First-principles data

| Compound | Symmetry | System | Theory | Remark | E_sol relative to the pure solute element [eV] |
|---|---|---|---|---|---|
| Zr₅Si₄ | P4₁2₁2 | As at infinite dilution | DFT-r2SCAN | it replaces Si; with a chemical potential of -1.24 eV for the replaced atom | -1.91 |
| hexagonal tantalum heminitride | P3̄1m | S at infinite dilution | DFT-r2SCAN | it replaces N; with a chemical potential of -3.08 eV for the replaced atom | 0.25 |
| D03 Cu₃Al | - | Ga at infinite dilution | DFT-r2SCAN | it replaces Al; with a chemical potential of -0.61 eV for the replaced atom | -0.22 |
| BaNb₄O₆ | P4/mmm | Si at infinite dilution | DFT-r2SCAN | it replaces Nb; with a chemical potential of -0.21 eV for the replaced atom | 1.90 |
| Sc₃SnC | Pm3̄m | Mg at infinite dilution | DFT-r2SCAN | it replaces Sn; with a chemical potential of -2.75 eV for the replaced atom | -0.79 |
| BaRu₂Ge₂ | Fddd | dilute boron-on-germanium substitution | DFT-r2SCAN | with a chemical potential of -1.17 eV for the replaced atom | 0.00 |
| Zr4BN3 | Pm-3m | dilute Ni solute | DFT-r2SCAN | it replaces B; with a chemical potential of -1.42 eV for the replaced atom | 0.76 |
| molybdenum hemicarbide (Mo₂C) | P3̄1m | Pd at infinite dilution | DFT-r2SCAN | it replaces Mo; with a chemical potential of -0.02 eV for the replaced atom | 1.23 |